Calculated properties

We ran r²SCAN on r²SCAN+rVV10 geometries on a surface Mo atom (bonded to 10 Mo, and to W of the adsorbate; level with the adsorbate-free surface's top heavy atom; one of 2 alike) beside reacted WCl5 (split into ClW (on Mo) and 4 × Cl (on Mo)) on bare Mo(110) (coverage 0.89 per nm²) (remark: other products may be lower) and found that its ground-state q_Bader(Mo) is 0.00 e and its Mo Bader charge (core-hole state, incl. hole charge) is -0.48 e.